{"compound": "cubic Sc2O3", "space_group": "Ia-3", "system": "Sr on Sc's site, on the 8a site with 6 O neighbours at a mean 2.12 Å, with the pure elements as reservoirs", "method": "r2SCAN with HSE06 band edges", "remark": "a lower state may be missing; not checked against measurements", "defect formation enthalpy with the Fermi energy at midgap [eV]": 3.66, "most stable charge state with the Fermi level at midgap [e]": -1}
{"compound": "orthorhombic antipolar HfO2 (space group No. 61, Pbca) containing tin on 6.25% of its cation sites", "system": "epitaxially strained to the (111) plane of the polar phase at -2% biaxial strain, in its own lowest-energy orientation, single Hf30Sn2O64 SQS", "method": "r2SCAN+rVV10", "remark": "not checked against measurements", "energy relative to the polar orthorhombic Pca2_1 film [meV per formula unit]": -28.0}